Computed values

- tetragonal CaMg8Hg3Zn4S16(001) (space group I-4m2): DFT (r2SCAN) surface energy γ 0.66 J/m2
- orthorhombic Cu2CdSnTe2S2 (space group Fmm2): DFT (r2SCAN) mass density 5.52 g/cm3, energy relative to the most stable decomposition products 58 meV/atom, atomisation energy per atom 3.17 eV/atom
- CsCl-type RuSi (space group Pm-3m): DFT (r2SCAN) magnetization M 0.00 μ_B/atom
- monoclinic LiC6O5N2H5 (space group P21/m): r2SCAN+D4 shear modulus 13 GPa, Young modulus 35 GPa
- monoclinic ordered Bi2Te2.5S0.5 (space group Cm): r2SCAN+rVV10 ΔH_f -0.28 eV/atom
- SmBi (space group Fm-3m): r2SCAN+rVV10 (remark: 4f moments left out) magnetization M 0.00 μ_B/atom
- K2Pb3I8 (space group C2/m): r2SCAN+rVV10 mass density 4.73 g/cm3, energy relative to the most stable decomposition products 31 meV/atom, atomisation energy per atom 2.75 eV/atom
- Ag6ZnSn (space group Pmm2): DFT (r2SCAN) shear modulus 19 GPa, Young modulus 53 GPa